Calculated properties

Compound & Symmetry & Case & Functional & Remark & Result & experiment \\
\hline
triclinic CuFeOF3 & P-1 & - & r2SCAN+rVV10 & - & mean atomic volume 11.0 Å^3/atom & - \\
Zr3NiPd2Al3 & P-62m & - & DFT (r2SCAN) & - & calculated density 6.77 g/cc; cohesive energy (E_coh) 5.28 eV atom⁻¹; density of states at the Fermi level 0.29 per eV per atom & - \\
tetragonal Pt2SI2 & I4_1/amd & - & rev-vdW-DF2 & - & mean atomic volume 30.4 Å^3/atom & - \\
tetragonal Ca2MgSe3 & I4/mmm & - & HSEsol & - & E_f -1.94 eV atom⁻¹ & - \\
zinc-blende ZnSe & - & - & G0W0@r2SCAN & - & calculated minimum direct gap minus fundamental gap from G0W0, excluding exciton binding 0.00 eV & - \\
cubic La3AlCl3 & Pm-3m & no spin & DFT (r2SCAN) & - & E_f -1.76 eV atom⁻¹ & - \\
rhombohedral Rb2SmScTe4 & R-3m & - & r2SCAN+rVV10 & 4f levels left out & calculated bandgap 1.31 eV & - \\
hexagonal LaAuSn & P6_3mc & - & DFT (PBE) & - & calculated density 9.47 g/cc; signed distance to the hull of all other phases (positive above) -85 meV/atom; cohesive energy (E_coh) 4.36 eV atom⁻¹; density of states at the Fermi level 0.11 per eV per atom & - \\
monoclinic Ca2(CN2)Te & P2/m & - & hybrid DFT (HSE06) & - & calculated Eg^dir 2.04 eV & - \\
La2RhPt4Si3 & Ibam & - & DFT (r2SCAN) & - & calculated density 11.21 g/cc; signed distance to the hull of all other phases (positive above) 13 meV/atom; cohesive energy (E_coh) 6.17 eV atom⁻¹; density of states at the Fermi level 0.49 per eV per atom & - \\
TaNiPt & I4mm & - & DFT (r2SCAN) & - & calculated density 16.48 g/cc; cohesive energy (E_coh) 6.68 eV atom⁻¹; density of states at the Fermi level 0.41 per eV per atom & - \\
rhombohedral ScWO3 & R3c & - & r2SCAN+U & - & maximum altermagnetic spin splitting 0.21 eV; average AM spin splitting 0.033 eV; energy by which the lowest altermagnetic ordering is favored over its best non-AM competitor 21.3 meV per magnetic atom & - \\
rhombohedral Zn3Al2Se6 & R3 & - & DFT (r2SCAN) & - & calculated density 4.57 g/cc; signed distance to the hull of all other phases (positive above) 21 meV/atom; cohesive energy (E_coh) 3.35 eV atom⁻¹ & - \\
monoclinic NaBaInP2 & P2_1/c & - & DFT (PBE) & - & net magnetic moment μ 0.00 μB/atom & - \\
hollandite-type RbCr4O8 & - & - & DFT (r2SCAN) & - & E_f -2.26 eV atom⁻¹ & - \\
tetragonal CrV2O4 & I4_1md & - & DFT (r2SCAN) & - & net magnetic moment μ 0.00 μB/atom & - \\
tetragonal MgNiO2 & P4/mmm & - & DFT (PBE) & - & mean atomic volume 9.4 Å^3/atom & - \\
tetragonal CaFe12 & I4/mmm & - & DFT (r2SCAN) & - & calculated density 6.83 g/cc; signed distance to the hull of all other phases (positive above) 136 meV/atom; cohesive energy (E_coh) 4.33 eV atom⁻¹; density of states at the Fermi level 0.74 per eV per atom & - \\
monoclinic LiCr2O4 & C2/c & - & r2SCAN+U & - & E_f -2.25 eV atom⁻¹ & - \\
orthorhombic Co2FeInSe4 & I2_12_12_1 & - & DFT (r2SCAN) & - & E_f -0.35 eV atom⁻¹ & - \\
monoclinic MnFe4O8 & C2/m & - & r2SCAN+U & - & net magnetic moment μ 0.23 μB/atom & - \\
trigonal AgCoCl2 & P-3m1 & - & r2SCAN+rVV10 & - & calculated density 5.43 g/cc; signed distance to the hull of all other phases (positive above) 287 meV/atom; cohesive energy (E_coh) 3.21 eV atom⁻¹ & - \\
triclinic Fe4O(BO3)3 & P1 & - & r2SCAN+U & - & largest atom-resolved magnetic moment 4.03 Bohr magnetons; saturation magnetization 0.06 T; lowest energy among non-FM spin configurations, referenced to FM -131.1 meV per magnetic atom & - \\
1:2 ordered perovskite barium magnesium tantalate & - & - & r2SCANh & - & calculated Eg^dir 4.92 eV; calculated fundamental gap including spin–orbit effects 4.66 eV; calculated density 7.65 g/cc; signed distance to the hull of all other phases (positive above) -70 meV/atom & density 7.637 g/cm³ (perovskite, theoretical density from lattice constants) \\